DFT results

r2SCAN+rVV10 run on hydroxylated α-cristobalite SiO₂(101) (single silanols, 4.9 OH/nm²), band of the bend of OH bonded to Hf (2 modes per cell) at the reacting site before the step Hf-O-H* + Hf(NMe2)4 → Hf-O-Hf(NMe2)3* + HNMe2 (earlier: HfCl4 binds at O-H and loses Cl as HCl, then H2O replaces the grafted group's Cl with OH, releasing HCl (three times)), cell covering 1.6 square nanometres (remark: less sure, as it couples to atoms that were held) finished: proportion of the band due to the named motion = 58 %